{"formula": "transition state of the gas-phase ligand exchange SiH2(CH3)(N(CH3)2) + Al(CH3)3 → SiH(CH3)2(N(CH3)2) + AlH(CH3)2", "case": "singlet PES", "xc": "ωB97X-D3(BJ)", "magnitude of the imaginary frequency [cm-1]": 180, "Si-Al distance (additional bond between the two reactants) [Å]": 2.63, "Si-Al Mayer bond order (additional bond between the two reactants)": 0.25, "total Hirshfeld charge on the first reactant's atoms [e]": 0.03}
{"formula": "F adatom on single-layer 1T-SnS₂", "xc": "rev-vdW-DF2", "remark": "not checked against measurements; the program warned about an electronic state", "adsorption energy from the free atom (negative if bound) [eV]": -1.880}
{"formula": "CuCl(110) facet", "case": "ligand transfer Cl* + HI → I* + HCl, which hands I to a top Cu atom (originally bonded to 3 Cl), cell area 1.60 nm²", "xc": "ωB97M-V//r²SCAN+rVV10", "remark": "not checked against measurements; the whole slab distorted, so it may not be the real surface", "adsorption energy before reaction (negative if bound) [eV]": -0.36, "reaction energy (from the separated reactants to the separated products) [eV]": -0.49, "reaction energy (from the separated reactants to the adsorbed products, before desorption) [eV]": 0.07, "reaction energy (from the separated reactants to the separated products, in the surface's lowest form found) [eV]": -0.56}
{"formula": "reaction CCCH₂CH₂CHO* + O* → CCCH₂CH₂CO* + OH* on the Ir(100) surface", "xc": "harmonic transition-state theory on RPBE//rev-vdW-DF2", "log10 of the forward rate constant in s⁻¹ (200 °C, per site at unit coverages)": 9.3, "log10 of the forward rate constant in s⁻¹ (300 °C, per site at unit coverages)": 10.0, "log10 of the forward rate constant in s⁻¹ (400 °C, per site at unit coverages)": 10.4, "log10 of the backward rate constant in s⁻¹ (300 °C, per site at unit coverages)": 3.2}
{"formula": "O* on Mo(321) with 5.4 pre-adsorbed I* per nm²", "case": "A = 1.11 nm²", "xc": "rev-vdW-DF2", "remark": "this method missed its lab check on clean surfaces", "formation energy (against H2O(g) and H2(g)) [eV]": -1.27, "change in adsorption energy from the clean surface (positive if weaker) [eV]": 0.55}
{"formula": "a single C adatom on monolayer h-BN", "xc": "r²SCAN+rVV10", "remark": "the adatom is metastable, as it's lower once it enters or rearranges the surface", "distance to the nearest N atom (at its lowest site) [Å]": 1.61, "height above the clean surface's outermost atom (at its lowest site) [Å]": 1.75, "Bader charge (at its lowest site) [e]": -0.24, "magnitude of its Hirshfeld spin moment (at its lowest site) [μB]": 1.32}
{"formula": "Ag substituting for Al at the Σ3 (112)[1-10] symmetric tilt grain boundary in CsCl-type RhAl", "case": "one solute atom per 0.87 nm²", "xc": "RPBE", "remark": "not checked against measurements", "segregation energy from a substitutional site in bulk RhAl (negative if bound) (most stable site) [eV]": -0.38}
{"formula": "AlP (F-43m) at a substitutional C doping level of 7.6×10²⁰ cm⁻³ (Al-site dopant fraction x = 3.12%)", "case": "neutral dopants arranged periodically, fixed undoped r2SCAN cell, without spin-orbit interaction", "xc": "LAK on r²SCAN geometries", "remark": "not checked against measurements", "band velocity relative to the undoped band's (corrected for the array's band folding, conduction band, at the level that one electron per dopant would reach)": 0.79, "spectral weight kept by the unfolded band (conduction band, at the level that one electron per dopant would reach) [%]": 61, "share of the band on C (conduction band, at the level that one electron per dopant would reach) [%]": 9.9, "share of the band on the replaced atom before doping (conduction band, at the level that one electron per dopant would reach) [%]": 1.7}
{"formula": "α-cristobalite SiO2(101) with 4.9 single silanols per nm²", "case": "band of the Hf-O stretch of O bonded to Hf (one mode per cell) at the reacting site after the step O-HfCl3* + O → O-HfOCl2* + Cl (earlier: HfCl4 binds at O-H and loses Cl as HCl), 1.6 nm² cell", "xc": "r²SCAN+rVV10", "remark": "the product may have lower forms", "mean length of the stretching bonds [Å]": 1.977, "Cartesian force constant between the bond's two atoms (along the bond) [eV/Å²]": 17.4}
{"formula": "a-In–Ga–Zn–O with cation ratio In:Ga:Zn = 10:1:1", "case": "O atom (bonded to 3 In and 1 Ga at 1.89 to 2.51 Å), quenched sample no. 5, free of defects", "xc": "r²SCAN", "remark": "such values missed their lab check; a learned potential made the glass", "quadrupole coupling C_Q of ¹⁷O [MHz]": -1.38, "field-gradient asymmetry η": 0.53}
{"formula": "HCl-dosed β-Si₃N₄(101̄0) with 4.5 nm⁻² NH₂ and 4.5 nm⁻² NH, at HCl coverage 1.5 nm⁻²", "case": "cell area 1.32 nm²", "xc": "r²SCAN+rVV10", "mean Bader charge (added Cl held by hydrogen bonds alone) [e]": -0.81}
{"formula": "hydroxylated monoclinic ZrO2(001), with 7.5 bridging OH per nm²", "case": "surface O atom (bonded to 2 Zr, and to Hf of the adsorbate; 0.8 Å below the adsorbate-free surface's top heavy atom; one of 2 alike) beside the adsorbed product of the step O-HfCl3* + H2O → O-HfCl2(OH)* + HCl (earlier: HfCl4 binds at O-H and loses Cl as HCl), coverage 0.93 per nm²", "xc": "r²SCAN ΔSCF on r²SCAN+rVV10 geometries", "remark": "its lab check passed, but had no case like this; the product may have lower forms", "core-level O 1s binding energy (from the vacuum level of the adsorbate-free surface, calibrated to one measured line) [eV]": 534.88, "core-level O 1s binding-energy shift (relative to the substrate's own line) [eV]": -0.14, "initial-state part of the O 1s shift (relative to the substrate's own line) [eV]": -0.30, "final-state (screening) part of the O 1s shift (relative to the substrate's own line) [eV]": 0.16}
{"formula": "antimony-doped TiO₂ in the anatase (I41/amd) structure (Sb on 6.25% of Ti sites, 1.8×10²¹ Sb atoms per cm³)", "case": "neutral dopants arranged periodically, fixed undoped r2SCAN cell, without spin-orbit interaction", "xc": "LAK on r²SCAN geometries", "remark": "not checked against measurements", "shift of the valence band edge on doping (aligned at the host's cores) [eV]": -0.132, "spectral weight kept by the valence band edge [%]": 98, "share of the valence band edge on Sb [%]": 0.3, "shift of the conduction band edge on doping (aligned at the host's cores) [eV]": 0.097, "spectral weight kept by the conduction band edge [%]": 90, "share of the conduction band edge on Sb [%]": 0.1}
{"formula": "a-In–Ga–Zn–O with cation ratio In:Ga:Zn = 3:2:1", "case": "O atom (bonded to 3 Ga; 3.88 Å from the defect) at interstitial H (charge -1; as a hydroxyl; nearest metals Ga at 2.4 Å, In at 2.8 Å, In at 3.0 Å, In at 3.2 Å and Ga at 3.2 Å)", "xc": "r²SCAN", "remark": "such values missed their lab check; a learned potential made the glass; it may ionize in a larger cell; metals trap two of the electrons, and in HSE06 such forms are almost never as stable as charge +1; includes a lasting rearrangement of the glass", "quadrupole coupling C_Q of ¹⁷O [MHz]": 5.11, "field-gradient asymmetry η": 0.62}
{"formula": "tetragonal Zr₂Si (dizirconium silicide)", "sg": "I4/mcm, No. 140", "case": "silicon atoms randomly occupying zirconium lattice sites, Zr-site fraction 9%, overall site fraction 6.2/100, no phonons, direction-averaged", "xc": "LDA + Kubo-Greenwood on PBEsol geometries", "residual resistivity [μΩ cm]": 118, "residual resistivity per defect concentration [μΩ cm per % of sites]": 19}
{"formula": "aqueous [Zr(C2H3O3)(OH)(H2O)5]²⁺", "case": "dodecahedral, singlet, ligand bound by 1 alcohol OH and 1 carboxyl O, protonated at coordinated alcohol O; ligand, in any protonation state: glycolate", "xc": "B3LYP-D4/C-PCM with 12 explicit outer waters", "mean bond length from Zr to the ligand's carboxyl O [Å]": 2.169, "mean bond length from Zr to the ligand's alcohol OH [Å]": 2.343, "mean bond length from Zr to hydroxide [Å]": 2.037, "mean bond length from Zr to water [Å]": 2.269, "number of hydrogen bonds donated to the outer waters": 11, "number of hydrogen bonds accepted from the outer waters": 3}
{"formula": "amorphous In-Ga-Zn oxide (In:Ga:Zn = 2:1:2)", "case": "Zn atom (bonded to 4 O at 1.89 to 2.02 Å), defect-free, quenched sample 5", "xc": "HSE06 on r²SCAN geometries", "remark": "such values missed their lab check; a learned potential made the glass; the sign means little, as η is near 1", "quadrupole coupling C_Q of ⁶⁷Zn [MHz]": -16.4}
{"formula": "Ge_i in Si-rich a-SiN:H with 13 at.% H", "case": "averaged over the lowest-energy site in each cell", "xc": "PBEsol on r²SCAN geometries", "remark": "not checked against measurements; the glass is a bond-switching model", "transition level above valence band (+2/0) [eV]": 0.03}
{"formula": "vitreous Y₂Si₂O₇", "case": "one He atom, site of lowest insertion energy in one supercell, nearest atom of the unperturbed glass 2.51 Å from its center, tightest contact He–O 2.54 Å", "xc": "r²SCAN on r²SCAN+rVV10 geometries", "remark": "not checked against measurements; a learned potential made the glass", "solution energy (from the free gas, negative if bound) [eV]": 0.09}
{"formula": "hydroxylated monoclinic HfO₂(1̄11) surface (2.3 terminal OH/nm², 2.3 bridging OH/nm²)", "case": "Br atom (in Br3Si; bonded to Si, and to Hf of the surface; one of 2 alike) of reacted SiBr4 (split into Br3Si (on Hf and O) and Br (on Hf)), surface coverage 0.76 nm⁻²", "xc": "HSE06 ΔSCF on r²SCAN+rVV10 geometries", "remark": "its lab check passed, but had no case like this; other products may be lower", "core-level Br 3d5/2 binding energy (from the vacuum level of the adsorbate-free surface, calibrated to one measured line) [eV]": 74.74}
{"formula": "hexagonal TiB₂ (titanium diboride)", "sg": "P6/mmm, No. 191", "case": "rhodium-for-titanium substitution", "xc": "RPBE on r²SCAN geometries", "remark": "not checked against measurements; may not be converged with the cell's size", "solution energy (against bulk Rh and bulk Ti) [eV]": 4.30}
{"formula": "surface reaction CH₃C(CH₂)O_ads → CH₃C(CH)O_ads + H_ads on single-crystal Pt(111)", "xc": "rev-vdW-DF2", "C-H distance in the transition state (breaking bond) [Å]": 1.52, "magnitude of the transition state's imaginary frequency (rigid slab) [cm-1]": 742, "net Bader charge on the adsorbate in the transition state [e]": -0.09, "zero-point correction to the forward barrier [eV]": -0.13}
{"formula": "amorphous indium-zinc oxide (1:2 In:Zn)", "case": "O atom (bonded to 3 In and 1 Zn; 3.23 Å from the defect) at an O vacancy holding two H (charge +2; as one H on metal and a hydroxyl; the missing O was bonded to 2 In and 2 Zn; nearest metals Zn at 1.9 Å, In at 2.4 Å, Zn at 2.7 Å, In at 2.7 Å and Zn at 3.1 Å)", "xc": "LAK on r²SCAN geometries", "remark": "such values missed their lab check; a learned potential made the glass", "quadrupole coupling C_Q of ¹⁷O [MHz]": -1.96}
{"formula": "α-Al2O3", "sg": "R-3c", "case": "Si on Al's site next to interstitial H, net spin 1 μB at charge +1 and 0 μB at charge 0, in a metastable form at charge 0", "xc": "HSE06", "remark": "one charge is never the lowest (negative U); such values missed their lab check", "emission width at 0 K (electron capture at charge +1) [eV]": 0.84, "emission width at 0 K (hole capture at charge 0) [eV]": 0.88}